Calculated properties

Crystal  Symmetry  Functional  Remark  Formation energy from the elements [eV atom⁻¹]
tetragonal LuInH4F2  I4/mmm, #139  SevenNet-l3i5 (machine-learned potential)  -  -1.1
orthorhombic LaBi2  Cmmm, #65  SevenNet-l3i5 (machine-learned potential)  -  -0.7
rhombohedral MgHg4S3Te2  R3m, #160  DFT (PBEsol)  -  -0.3
monoclinic Cd3SbCl3  Pm, #6  DFT (r2SCAN)  -  -0.8
tetragonal CaCuCl4  I4/mcm, #140  MACE-MPA-0 (machine-learned potential)  -  -1.5
rhombohedral Be2Zn3S5  R3m, #160  DFT (r2SCAN)  -  -1.0
tetragonal Y2Pt4ZnPb3  P-4m2, #115  DFT-LDA  -  -0.5
Rh6NiPt  Cmmm  DFT (PBEsol)  -  0.0
monoclinic Ba2HfBiO6  C2/m, #12  SevenNet-l3i5 (machine-learned potential)  -  -2.6
orthorhombic YAgAl  Pnma, #62  DFT (r2SCAN)  -  -0.5
tetragonal Pb4GeTe5  I4, #79  PET-MAD-S 1.6 (machine-learned potential)  -  -0.4
cubic TiCu3  Fm-3m, #225  DFT (PBEsol)  -  -0.1
hexagonal ZnPd2In  P6_3/mmc, #194  DFT (PBEsol)  -  -0.4
hexagonal Y3NiIn5  P-62m, #189  DFT-LDA  doubtful: it includes the strain energy of another functional's geometry  -0.6
trigonal Cd2ZnO3  P-3m1, #164  DFT (r2SCAN)  -  -1.3
Nb2MoSe4Te2  P3m1  hybrid DFT (HSE06)  doubtful: it includes the strain energy of another functional's geometry  -0.8